Simulation summary

TlNbOCl4 (space group C2) by r2SCAN+rVV10 -> mean atomic volume 23.8 Å3/atom
tetragonal BiSbOSe2 (space group P4/nmm) by r2SCAN+rVV10 -> absolute value of the nuclear quadrupole coupling constant of antimony 159 MHz, highest-frequency Sb NQR line 47.8 MHz, EFG V_zz (O) -1.29 ×10²¹ V/m², asymmetry parameter of the electric field gradient at O 0.00, absolute value of the nuclear quadrupole coupling constant of oxygen 0.798 MHz, highest-frequency O NQR line 0.239 MHz
rhombohedral Cs3La3PuTe8 (space group R-3m) by r2SCAN+rVV10 -> mean atomic volume 44.8 Å3/atom
rhombohedral Sc3HfPd4 (space group R-3m) by r2SCAN -> density of states at the Fermi level with spin-orbit coupling 0.63 per eV per atom
RbLiHfS3 (space group Cmcm) by r2SCAN -> bulk-to-shear modulus ratio 1.39, longitudinal sound velocity 4.14 km s⁻¹, shear wave velocity 2.51 km s⁻¹, average sound speed v_avg 2.77 km s⁻¹, Debye temperature 291 K, κ_ph,min 0.63 W m⁻¹ K⁻¹
tetragonal Y2Zr2GaSb (space group I4mm) by r2SCAN -> R at λ = 450 nm 43 %, R at λ = 550 nm 43 %, R at λ = 633 nm 45 %, R at λ = 650 nm 46 %
Rh2HfGa (space group I4/mmm) by r2SCAN -> unscreened Drude plasma energy 4.97 eV, smallest eigenvalue of the unscreened plasma frequency tensor 1.96 eV, lowest plasmon energy 15.59 eV, percentage of solar radiation absorbed by an opaque slab 46 %, VLT (10 nm film) 23 %, width of the hyperbolic region 0.80 eV
triclinic C36H34N2 (space group P-1) by r2SCAN+rVV10 -> energy separation ΔE to the next valence band 0.72 eV